Simulation summary

[r²SCAN+rVV10] lead disulfide [#15]: magnetic moment = 0.00 μB/atom
[r²SCAN+rVV10] AlSbAs₂ [#62]: bulk modulus B = 47 GPa
[r²SCAN] hafnium diphosphate [#2]: average volume per atom = 14.1 Å^3/atom
[Meep, on r²SCAN] IrPtGa₃ [#116]: 365 nm extinction ratio as a wire-grid polarizer = 42.2 dB, transmission of the wire grid at 365 nm = 62 %
[r²SCAN] CaPd₃B [#160]: crystal density = 7.90 g/cm3, formation energy with respect to competing phases = 85 meV/atom, E_coh = 4.68 eV atom⁻¹, total density of states (TDOS) at EF = 0.47 per eV per atom
[r²SCAN] La₂YGa₂Al₃O₁₂ [#142]: E_form = -3.21 eV atom⁻¹
[rev-vdW-DF2] LiMg2B4 [R-3m]: average volume per atom = 10.9 Å^3/atom
[HSE] MgCdGeO₄ [#91]: calculated minimum direct band gap = 3.84 eV, calculated band gap in the presence of spin-orbit coupling = 3.69 eV, crystal density = 5.70 g/cm3, formation energy with respect to competing phases = 25 meV/atom
[Boltzmann equation in PET-MAD, on a structure that the potential relaxed and DFT didn't] K₃Sc₂As₃O₁₂ [#230], temperature: 300: MLIP-BTE fraction of phonon thermal conductivity arising from intermode tunneling at 300 K = 18.23 %, τ_4ph⁻¹/τ_tot⁻¹ for heat-carrying phonons at T = 300 K (machine-learned potential, Boltzmann equation) = 3.7 %, phonon MFP at 50% of cumulative κL at 300 K from the Boltzmann transport equation with an MLIP = 43.9 nm, κ_lat (a axis, 300 K, MLIP-BTE) = 4.60 W m-1 K-1, b-axis lattice thermal conductivity at 300 K (machine-learned interatomic potential, phonon BTE) = 4.60 W m-1 K-1, c-axis κ_lat at 300 K from Boltzmann transport with a machine-learned force field = 4.60 W m-1 K-1
[HSE] LiBiO3 [R-3]: calculated minimum direct band gap = 2.85 eV; vs measured: LiBiO3 (Pccn): optical gap = 1.7 eV (diffuse reflectance)
[perturbation theory (r²SCAN)] Zn2Sb3As [P41], temperature: 900, bands: hse06, carriers: electrons, doping: 19: high-frequency dielectric constant ε∞ used in the AMSET calculation = 13.0
[r²SCAN] BaNi₂P₂ [#139]: bulk modulus B = 81 GPa
[G0W0 from r²SCAN, with spin-orbit coupling where it matters, averaged at 300 K, over all directions] Na₄ZnP₂ [#166]: average electron effective mass me* from G0W0 = 0.23 m₀
[r²SCAN+D4] CdSb₂Se₂S₂ [#166]: bulk modulus B = 38 GPa
[HSE] SrGe2As2 [P42mc]: calculated minimum direct band gap = 0.77 eV
[r²SCAN] Li₃B₄C₄ [#10]: average volume per atom = 8.3 Å^3/atom